At the PBEsol level, the band of the Si-N stretch of NH2 bonded to Si (mixed with the motion of the slab's own bonds; rock of NH2 bonded to Si; 5 modes per cell) at the reacting site after the step N-H* + HfI4 → N-HfI3* + HI on (0001) face of beta-Si₃N₄ carrying 6.0 NH₂ sites and 6.0 NH sites per nm² (computational cell 1.5 nm² in area) (remark: not checked against measurements; the product may have lower forms) shows an infrared intensity per cell for polarization perpendicular to the surface of 120 km/mol.
According to r2SCAN+rVV10, the band of the Si-O stretch of O bonded to Hf and Si (mixed with the Hf-O stretch of O bonded to Hf and Si; one mode per cell) at the reacting site before the step O-HfBr3* + H → O-HfBr2* + HBr (earlier: HfBr4 binds at O-H and loses Br as HBr) on hydroxylated α-cristobalite SiO₂(101) (single silanols, 4.9 OH/nm²) (computational cell 1.6 nm² in area) (remark: not checked against measurements) has an infrared intensity per cell for polarization perpendicular to the surface of 390 km/mol.
According to PBEsol, the band of the bend of GeH bonded to Ge and two Si (2 modes per cell) at the reacting site before the step Br* + H* → HBr(g) (at two bonded surface atoms (Ge-Br and Ge-H)) on otherwise H-covered Si(110) (1.3 nm² cell) (remark: not checked against measurements) has an infrared intensity per cell for polarization perpendicular to the surface of 0.7 km/mol.
According to r2SCAN+rVV10, the band of the twist of SiH2 bonded to two O (mixed with the bend of OH bonded to two Zn; one mode per cell) at the reacting site after the step O-H* + O-SiH2(NHtBu)* → (O)2SiH2* + tBuNH2 (earlier: SiH2(NHtBu)2 binds at O-H and loses NHtBu as tBuNH2) on a-InGaZnO₄ terminated by OH at an areal density of 6.9 nm⁻² (computational cell 1.2 nm² in area) (remark: not checked against measurements; one small patch, and a learned potential made the glass; the product may have lower forms) has an infrared intensity per cell for polarization perpendicular to the surface of 4.2 km/mol.
At the rev-vdW-DF2 level, the band of the skeletal bend at CH bonded to two C and Ru (mixed with the Ru-C stretch of CH bonded to two C and Ru; the lower in wavenumber of 2 such; one mode per cell) at the reacting site after the step C5H5* → C5H4* + H* (earlier: Cp is adsorbed alone) on bare Ru(0001) (1.0 nm² cell) (remark: not checked against measurements; the product may have lower forms) shows an infrared intensity per cell for polarization perpendicular to the surface of 0.0 km/mol.
According to PBEsol, the band of the antisymmetric Mo-N stretch of NH2 bonded to two Mo (one mode per cell) at the reacting site after the step NH3 → NH2* + H* (NH3 dissociates at a bond to H) on Mo(110) with a (2×1) half-layer of O in threefold hollows (computational cell 1.1 nm² in area) (remark: not checked against measurements; the product may have lower forms) has an infrared intensity per cell for polarization perpendicular to the surface of 0.0 km/mol.
At the rev-vdW-DF2 level, the band of the Hf-Cl stretch of Cl bonded to Hf (mixed with the Hf-O stretch of OH bonded to two Hf; one mode per cell) at the reacting site before the step O-H* + (O)2HfCl2* → (O)3HfCl* + HCl (earlier: HfCl4 binds at O-H and loses Cl as HCl, then the grafted group loses Cl as HCl to another O-H; one surface proton had also moved) on hydroxylated m-HfO₂(001) with 7.6 bridging OH/nm² (computational cell 1.1 nm² in area) (remark: not checked against measurements; less sure, as it couples to atoms that were held) shows an infrared intensity per cell for polarization perpendicular to the surface of 17 km/mol.